Computed values

At the r²SCAN+rVV10 level, Ti2VTeSe4 in P-1 shows a theoretical density of 5.71 g cm⁻³, a signed distance to the hull of all other phases (positive above) of 49 meV per atom, an E$_{coh}$ of 4.64 eV per atom and an electronic density of states at the Fermi level N(E$_F$) of 0.07 per eV per atom. According to r²SCAN, FeB-type zirconium monogermanide has a bulk modulus B$_0$ of 132 GPa. According to r²SCAN+rVV10, Ag2BiIO6 in R-3 has a shear elastic modulus of 37 GPa and a modulus of elasticity in tension of 101 GPa. According to r²SCAN+U, Ce2O3 in P-3m1 has a theoretical density of 6.87 g cm⁻³ and a signed distance to the hull of all other phases (positive above) of 24 meV per atom. In experiments on it, the density is 6.89 g/cm³.